Within HSE06, C on the N site (site 2 of 4) in tetragonal Zr₂Hf₅N₇ in No. 139 (14.3% C) is found to have a N(E) within ~0.4 eV of EF of 0.242 states/eV per atom. Within r2SCAN, a neutral Zr vacancy in cubic Sc₃ZrN₄ in No. 221 (32-atom cell) is found to have a N(E) within ~0.4 eV of EF of 0.019 states/eV per atom. K on the Ba site in tetragonal Zn₄Ba₄N in No. 139 (1 in 16) was studied in r2SCAN, where its N(E) within ~0.4 eV of EF equals 0.685 states/eV per atom. Within PBEsol, Nb substituting for V (next to 8 Ni and 4 V) in V3Ni5 in Pbam (1 in 12) is found to have a N(E) within ~0.4 eV of EF of 1.037 states/eV per atom. A neutral Pt vacancy in monoclinic PtY₄Se₂S in No. 10 (32-atom cell) was studied in PBEsol, where its N(E) within ~0.4 eV of EF equals 0.530 states/eV per atom. NbSe2 in P63/mmc was studied in rev-vdW-DF2, where its N(E) within ~0.4 eV of EF equals 0.629 states/eV per atom. A neutral Pt-on-Hf antisite (site 1 of 2) in tetragonal Pt₁₂FeHf₃ in No. 123 (32-atom cell) was studied in rMS-RPBEl, where its N(E) within ~0.4 eV of EF equals 0.675 states/eV per atom, its spin polarization P close to the Fermi level equals -12.22 % and its largest atomic spin magnetic moment equals 3.586 Bohr magnetons. Within optB86b-vdW+SOC, MnFe2MgN in P4/mmm is found to have a N(E) within ~0.4 eV of EF of 1.014 states/eV per atom, a largest atomic spin magnetic moment of 2.904 Bohr magnetons and a largest magnitude of the atomic orbital moment μL of 0.038 Bohr magnetons. Within PBEsol, a neutral Bi interstitial in trigonal BiSnCuCo in No. 156 (36-atom cell) is found to have a N(E) within ~0.4 eV of EF of 0.596 states/eV per atom. Within mBEEF, a neutral Zn vacancy in Ca4ZnAl in P4/mmm (24-atom cell) is found to have a N(E) within ~0.4 eV of EF of 0.743 states/eV per atom. orthorhombic VWS₃Se in No. 44 was studied in LDA, where its N(E) within ~0.4 eV of EF equals 0.361 states/eV per atom, its spin polarization P close to the Fermi level equals -5.96 % and its largest atomic spin magnetic moment equals 0.512 Bohr magnetons. monoclinic Pt₅Pd₃Mo₄ in No. 5 was studied in rMS-RPBEl, where its N(E) within ~0.4 eV of EF equals 0.606 states/eV per atom. Within PBEsol, Sb on the Mg site in monoclinic MoLa₂MgO₆ in No. 12 (1 in 4) is found to have a N(E) within ~0.4 eV of EF of 0.297 states/eV per atom, a spin polarization P close to the Fermi level of 95.29 %, a net spin magnetic moment per cell of 9 Bohr magnetons and a largest atomic spin magnetic moment of 1.283 Bohr magnetons. Within HSE06+D3(BJ), I on the Te site (6-fold site) in Bi2Te3-type In₂Te₃ (1 in 21) is found to have a N(E) within ~0.4 eV of EF of 0.156 states/eV per atom. Within HSE12s, Ta on the Zr site in orthorhombic In₃Ir₂TiZr₂ in No. 38 (1 in 6) is found to have a N(E) within ~0.4 eV of EF of 0.328 states/eV per atom. Within r2SCAN, a neutral Au vacancy in RhAuCu2 in P4/mmm (32-atom cell) is found to have a N(E) within ~0.4 eV of EF of 0.950 states/eV per atom. Ge on the In site (6-fold site) in trigonal InAgNi₂ in No. 164 (1 in 9) was studied in HSEsol, where its N(E) within ~0.4 eV of EF equals 0.413 states/eV per atom. A neutral Ge vacancy (site 2 of 4) in monoclinic Sn₅Ge₇ in No. 3 (24-atom cell) was studied in PBEsol, where its N(E) within ~0.4 eV of EF equals 0.262 states/eV per atom. N on the S site in hexagonal Y₂TeS in No. 194 (1 in 8) was studied in MS-B86bl, where its N(E) within ~0.4 eV of EF equals 0.299 states/eV per atom. As on the Ge site (site 3 of 7) in monoclinic Sn₃Ge₇Si₂ in No. 8 (1 in 21) was studied in MS0, where its N(E) within ~0.4 eV of EF equals 0.155 states/eV per atom. FeSi-type AlPd was studied in TM, where its N(E) within ~0.4 eV of EF equals 0.275 states/eV per atom. Nb on the Al site in purple plague (Al₂Au) (1 in 16) was studied in N12, where its N(E) within ~0.4 eV of EF equals 0.309 states/eV per atom. orthorhombic Co₂FeGe₂ in No. 51 was studied in HSE12, where its N(E) within ~0.4 eV of EF equals 0.186 states/eV per atom, its spin polarization P close to the Fermi level equals 30.58 % and its largest atomic spin magnetic moment equals 3.236 Bohr magnetons. trigonal RhIrSrO₆ in No. 149 was studied in PBEsol, where its N(E) within ~0.4 eV of EF equals 0.684 states/eV per atom, its spin polarization P close to the Fermi level equals 7.19 % and its largest atomic spin magnetic moment equals 0.485 Bohr magnetons.